Computed values

HSE06 (relaxed in HSE06) predicts that an interstitial O2 molecule in amorphous In-Zn oxide (In:Zn = 1:1) (at a site beside a void where it rests at charge 0 as a triplet O2 molecule, with O bonded to no metal, and O bonded to no metal) (remark: a learned potential made the glass; not checked against measurements, and a related check on crystals missed; one site in one model) has an effective correlation energy U of 0.50 eV.